Computed values

crystal & space group & case & method & electron affinity [eV] \\
\hline
RhKF6 & R-3, no. 148 & (11-20) surface, thickness t = 7.5 Å & HSE06 & 7.5 \\
GaIn5Sb6 & C2, no. 5 & (100) surface, thickness t = 20.5 Å & r2SCAN & 4.1 \\
ScY2N3 & P-3m1, no. 164 & (11-20) surface, thickness t = 10.0 Å & HSEsol & 2.0 \\
Ca2HfO4 & Pbam & (100) surface, 5.7 Å film & PBEsol & 3.1 \\
ZnCuAs & F-43m, no. 216 & (110) surface, thickness t = 4.1 Å & LDA & 3.7 \\
CaAlSiN3 & P21 & (100) surface, 9.8 Å film & PBEsol & 1.4 \\
rubidium aluminate (RbAlO2) & I-42d, no. 122 & (110) surface, thickness t = 7.9 Å & PBEsol & 1.8 \\
Co3CsO6 & C2/m, no. 12 & (100) surface, thickness t = 9.4 Å & r2SCAN & 5.5 \\